Calculated properties

Q: What does r²SCAN+rVV10 give for rhombohedral calcium plutonium chloride (CaPuCl6) (R-3, No. 148)?
A: The volume per atom is 28.0 Å³/atom.

Q: What does r²SCAN give for Cs2Zn(SO4)2·6H2O Tutton's salt?
A: The per-atom electron population of the occupied Cs(5p) states is 6.0, the mean energy of the filled cesium 5p states measured from the valence band edge is -5.72 eV, the per-atom electron population of the occupied Zn(3d) states is 10, the mean energy of the filled zinc 3d states measured from the valence band edge is -3.44 eV, the per-atom electron population of the occupied H(1s) states is 0.4 and the mean energy of the filled hydrogen 1s states measured from the valence band edge is -6.98 eV.

Q: What does r²SCAN give for tetragonal Ti3Rh12Sn intermetallic (P4/mmm, No. 123)?
A: The per-atom electron population of the occupied Ti(3d) states is 2.7, the occupied Ti 3d band centre relative to EF is -2.39 eV, the per-atom electron population of the occupied Rh(4d) states is 8.2, the occupied Rh 4d band centre relative to EF is -2.77 eV, the per-atom electron population of the occupied Sn(5s) states is 1.4 and the occupied Sn 5s band centre relative to EF is -8.05 eV.

Task: estimate the r²SCAN result for orthorhombic PtAg6Au5 intermetallic (Immm, No. 71).
Answer: 400–700 nm absorption cross section per volume of a sphere in water in the small-particle limit 29 μm²/μm³ and 700–1350 nm absorption cross section per volume of a sphere in water in the small-particle limit 2.4 μm²/μm³

Task: estimate the r²SCAN+rVV10 result for CsTaOCl4 (C2).
Answer: m* of holes at 3° from the a-axis 1.2 m₀, hole eff. mass (3° from ab-plane normal) 3.6 m₀ and hole effective mass along the b axis 4.9 m₀

Q: What does r²SCAN+U shifted to the HSE06 gap give for TlCrF4 (C2/c)?
A: The direct absorption edge (α = 1 μm⁻¹) is 5.24 eV, the computed optical absorption onset relative to Eg is 0.73 eV, the direct absorption edge (α = 10 μm⁻¹) is 5.89 eV, the 589 nm absorption coefficient due to k-conserving transitions is 0.00 per μm and the ideal solar cell efficiency η (thickness L = 0.5 μm, direct absorption) is 0.0 %.

Task: estimate the r²SCAN+U result for monoclinic FrMnF4·2H2O (C2/c, No. 15).
Answer: O–H nearest-neighbor distance 0.98 angstrom, H–F nearest-neighbor distance 1.66 angstrom, Mn–F nearest-neighbor distance 1.86 angstrom and Fr–F nearest-neighbor distance 3.11 angstrom

Task: estimate the r²SCAN+rVV10 result for rhombohedral C60 polymer (carbon) (R-3m, No. 166).
Answer: stiffness matrix element C11 267 GPa, stiffness matrix element C12 8.7 GPa, stiffness matrix element C13 17.7 GPa, stiffness matrix element C33 42.4 GPa, stiffness matrix element C44 8.2 GPa and stiffness matrix element C14 1.7 GPa

Q: What does r²SCAN give for SmTl (Pm-3m)?
A: The intensity reflection coefficient at 450 nm is 61 %, the intensity reflection coefficient at 550 nm is 63 %, the intensity reflection coefficient at 633 nm is 63 % and the intensity reflection coefficient at 650 nm is 62 %.

Task: estimate the r²SCAN+rVV10 result for triclinic copper indium selenide (CuIn3Se5) (P1, No. 1).
Answer: average Bader volume per Cu atom 15.6 Å³, average Bader volume per In atom 21.0 Å³ and average Bader volume per Se atom 32.3 Å³

Task: estimate the r²SCAN result for monoclinic Pd2Pt3Sn2 intermetallic (C2/m, No. 12).
Answer: absorptive part of the interband relative permittivity at 3 eV 11 and absorptive part of the interband relative permittivity at 5 eV 6.7

Q: What does r²SCAN give for hexagonal magnesium iridium boride (MgIr3B2) (P6/mmm, No. 191)?
A: The unscreened plasma frequency is 4.74 eV, the RMS Fermi velocity is 8.07 ×10⁵ m/s, the bulk resistivity × electron mean free path is 18.2 ×10⁻¹⁶ Ω m², the smallest principal plasma frequency is 4.72 eV, the maximum plasma frequency is 4.75 eV and the resistivity scaling figure of merit ρλ for the best axis is 16.8 ×10⁻¹⁶ Ω m².

Q: What does r²SCAN + spin-orbit coupling give for Na10SrSn12 (I-43m)?
A: The r²SCAN energy gap with spin-orbit interaction is 0.93 eV.

Q: What does r²SCAN give for tetragonal hafnium zinc germanide (HfZnGe) (P4/nmm, No. 129)?
A: The unscreened Drude ħω_p is 3.69 eV, the unscreened plasma energy (minimum over polarisation directions) is 3.18 eV, the lowest plasmon energy ħω_pl is 17.41 eV, the total solar absorptance of an opaque surface is 46 %, the T_vis of a 10 nm film is 21 % and the spectral extent of optical hyperbolicity is 0.00 eV.

Q: What does r²SCAN+rVV10 give for Rb2CuHgCl6 (I4/mmm)?
A: The net magnetization is 0.00 μB per atom.

Task: estimate the r²SCAN+rVV10 result for monoclinic C9H24Al2N2 (P2/c, No. 13).
Answer: average Bader volume per N atom 9.4 Å³, average Bader volume per H atom 6.9 Å³, average Bader volume per Al atom 5.0 Å³ and average Bader volume per C atom 12.4 Å³

Task: estimate the r²SCAN+rVV10 shifted to the HSE06 gap result for monoclinic CuAsO4 (C2/m, No. 12).
Answer: refractive index at 589 nm for light polarized at 49° to a 1.89, 589 nm refractive index for polarization 17° off the c-axis 3.18 and real part of the refractive index for E ∥ b at 589 nm 3.20

Task: estimate the r²SCAN+rVV10 shifted to the HSE06 gap result for Bi3ScS6 (P21/m).
Answer: RI (long-wavelength limit) 3.26, high-frequency dielectric constant ε∞ 10.6, real refractive index (589 nm) 3.87, double refraction at long wavelengths 0.102, refractive-index anisotropy at 589 nm 0.312 and direct absorption edge (α = 1 μm⁻¹) 1.96 eV

Q: What does r²SCAN+rVV10 give for tetragonal K2Ca2AsP (P4mm, No. 99)?
A: The Ca–P nearest-neighbor distance is 2.87 angstrom, the Ca–As nearest-neighbor distance is 2.93 angstrom, the K–As nearest-neighbor distance is 3.25 angstrom and the K–P nearest-neighbor distance is 3.26 angstrom.

Task: estimate the r²SCAN result for BaPtIn6 (P4/mmm).
Answer: 400–700 nm absorption cross section per volume of a sphere in water in the small-particle limit 13 μm²/μm³ and 700–1350 nm absorption cross section per volume of a sphere in water in the small-particle limit 6.0 μm²/μm³

Task: estimate the r²SCAN+U result for NiP2O6 (C2/c).
Answer: P–O nearest-neighbor distance 1.48 angstrom and Ni–O nearest-neighbor distance 2.02 angstrom

Task: estimate the r²SCAN result for tetragonal PtIn4 intermetallic (I4/mmm, No. 139).
Answer: perceptual lightness L* 86, CIELAB a* (+ red, − green) -2, color parameter b* 0.00 and chroma in the CIE L*a*b* colour space 2

Q: What does r²SCAN+U shifted to the HSE06 gap give for Li3Co4O8 (R-3m)?
A: The RI (long-wavelength limit) is 2.36, the high-frequency dielectric constant ε∞ is 5.58, the real refractive index (589 nm) is 2.52, the double refraction at long wavelengths is 0.310, the refractive-index anisotropy at 589 nm is 0.368 and the Abbe number is 9.4.

Q: What does r²SCAN+rVV10 give for monoclinic rubidium neptunium plutonium sulfide (Rb2NpPuS4) (P2/m, No. 10)?
A: The per-atom electron population of the occupied Rb(4p) states is 6.0, the mean energy of the filled rubidium 4p states measured from the valence band edge is -11.97 eV, the per-atom electron population of the occupied Np(6d) states is 1.9, the per-atom electron population of the occupied Np(5f) states is 4.2, the mean energy of the filled neptunium 5f states measured from the valence band edge is -0.74 eV and the per-atom electron population of the occupied Pu(6d) states is 2.0.